Simulation summary

We ran DFT (r2SCAN) on Zr2Ag2Mg3Sn (Fmmm, #69) and found that its density of states within about 0.2 eV of the Fermi level is 0.567 states/eV per atom.

When YVIr2Sb2 (Pmn21) is calculated with DFT (PBEsol), the hole mass (harmonic mean over directions) is 0.775 m_e.

When LaY2Co4In2 (C2/m, #12) is calculated with SevenNet-l3i5 (machine-learned potential), the volume is 20 Å³/atom.

When Mg4La2PtZn (Amm2, #38) is calculated with AM05, the formation energy is -0.4 eV/atom.

We ran DFT (r2SCAN) on Ni5SnSb (P4/mmm, #123) and found that its density of states within about 0.2 eV of the Fermi level is 0.524 states/eV per atom.

When Pb7Bi2 (P-31m) (-2.4% biaxial strain in the (0001) plane, other dimensions held) is calculated with hybrid DFT (HSE06) (remark: doubtful: the k-mesh, or the interpolation on it, may be too coarse), the density of states within about 0.2 eV of the Fermi level is 0.562 states/eV per atom, the energy relative to the unstrained cell is 13.05 meV/atom and the mean in-plane stress, positive in tension is -2.792 GPa.

When ordered CdSe0.5Te0.5 (P4/nmm, #129) (+3% uniaxial deformation along [100], cell otherwise fixed) is calculated with DFT-LDA, the computed band gap is 0.0 eV.

When Nb5Mn4Co (P4/mmm, #123) is calculated with DFT (r2SCAN), the magnetic moment is 0.2 μB/atom.